DFT-PBEsol predicts that orthorhombic CoLiO4 [Cmmm] has a lattice constant a of 6.355 Å, a lattice constant b of 6.398 Å, a lattice constant c of 2.749 Å, a density of 3.858 g/cm³, a mean distance to the nearest neighbour of 1.802 Å and a mean distance from Li to its 6 nearest neighbours of 1.997 Å.
DFT (r2SCAN) gives rhombohedral Mg2Zn3S5 [R3m] a lattice constant a of 3.887 Å and a lattice constant c of 47.67 Å.
DFT-PBE gives the (101) facet of tetragonal Co2B [I4/mcm] (8.1 Å film) a density of states within about 0.2 eV of the Fermi level of 1.189 states/eV per atom, a spin polarisation near the Fermi level of -57.77 % and a largest spin moment on one atom of 1.286 μB.
MACE-MPA-0 (machine-learned potential) predicts that rhombohedral Co2TiSnO6 [R3] has a volume of 11.3 Å³ per atom.